Simulation summary

When Ca2Mn2ZnAs2O2 [I4/mmm] is calculated with r2SCAN meta-GGA, the lattice mismatch strain on Fe(001) (best symmetry-preserving match) is 1.0 %, the minimum coincidence cell area A_min on Fe(001) (misfit ≤ 2%) is 16 Å², the misfit strain ε on Fe(001) (optimal simple match with symmetry preserved) is 1.0 % and the misfit strain for the best simple lattice match to Fe(001) is 1.0 %. When the radium actinium iron oxide RaAcFe2O5 [P4/mmm] is calculated with r2SCAN meta-GGA, the lattice mismatch strain on Fe(001) (best symmetry-preserving match) is 0.5 %, the minimum coincidence cell area A_min on Fe(001) (misfit ≤ 2%) is 16 Å², the misfit strain ε on Fe(001) (optimal simple match with symmetry preserved) is 0.5 % and the misfit strain for the best simple lattice match to Fe(001) is 0.5 %.